Computed values

Fe14MnSi in Cmmm was studied in r2SCAN, where its mean Bader charge (Mn) equals 0.29 e, its mean Bader charge (Fe) equals 0.01 e and its mean Bader charge (Si) equals -0.39 e.

Y3PdGa12 in P4/mmm was studied in r2SCAN, where its mean Bader charge (Y) equals 1.50 e, its mean Bader charge (Pd) equals -0.62 e and its mean Bader charge (Ga) equals -0.32 e.

Within r2SCAN, Pt4Pd7Ir in P-3m1 is found to have a mean Bader charge (Ir) of -0.02 e, a mean Bader charge (Pd) of 0.07 e and a mean Bader charge (Pt) of -0.11 e.

Within r2SCAN, AuPd2Fe in P4/mmm is found to have a mean Bader charge (Fe) of 0.87 e, a mean Bader charge (Pd) of -0.22 e and a mean Bader charge (Au) of -0.43 e.

Within r²SCAN+U, TaNiLaSrO6 in Cm is found to have a mean Bader charge (Sr) of 1.63 e, a mean Bader charge (La) of 2.16 e, a mean Bader charge (Ni) of 1.34 e, a mean Bader charge (Ta) of 2.95 e and a mean Bader charge (O) of -1.35 e.

Within r²SCAN+rVV10, Al2PbCl8 in C2/c is found to have a mean Bader charge (Pb) of 1.37 e, a mean Bader charge (Al) of 2.46 e and a mean Bader charge (Cl) of -0.79 e.

Al2GaFe3 in Pmmm was studied in r2SCAN, where its mean Bader charge (Fe) equals -0.92 e, its mean Bader charge (Ga) equals -0.15 e and its mean Bader charge (Al) equals 1.45 e.

h-ZrRuP in P-62m was studied in r2SCAN, where its mean Bader charge (Zr) equals 1.66 e, its mean Bader charge (Ru) equals -0.49 e and its mean Bader charge (P) equals -1.17 e.

C7H6ClNS in P-1 was studied in r²SCAN+rVV10, where its mean Bader charge (C) equals 0.05 e, its mean Bader charge (H) equals 0.21 e, its mean Bader charge (N) equals -1.29 e, its mean Bader charge (S) equals -0.07 e and its mean Bader charge (Cl) equals -0.26 e.

Within r2SCAN, indium monosulfide (InS) in R3m is found to have a mean Bader charge (In) of 1.04 e and a mean Bader charge (S) of -1.04 e.

Within r2SCAN, Ta6VMo5 in Immm is found to have a mean Bader charge (Ta) of 0.47 e, a mean Bader charge (V) of 0.45 e and a mean Bader charge (Mo) of -0.65 e.

Within r2SCAN, WTa2Si6 in C222 is found to have a mean Bader charge (Ta) of 0.94 e, a mean Bader charge (W) of 0.21 e and a mean Bader charge (Si) of -0.35 e.

RuAgO3 in R-3c was studied in r2SCAN, where its mean Bader charge (Ag) equals 0.79 e, its mean Bader charge (Ru) equals 2.07 e and its mean Bader charge (O) equals -0.95 e.

Within r²SCAN+rVV10, I2AsF6 in C2/m is found to have a mean Bader charge (As) of 3.26 e, a mean Bader charge (I) of 0.48 e and a mean Bader charge (F) of -0.70 e.

AlNi15Ti4 in P4/mmm was studied in r2SCAN, where its mean Bader charge (Ti) equals 1.46 e, its mean Bader charge (Ni) equals -0.52 e and its mean Bader charge (Al) equals 2.01 e.

ZrSc4Sb5 in Immm was studied in r²SCAN+rVV10, where its mean Bader charge (Sc) equals 1.57 e, its mean Bader charge (Zr) equals 1.56 e and its mean Bader charge (Sb) equals -1.57 e.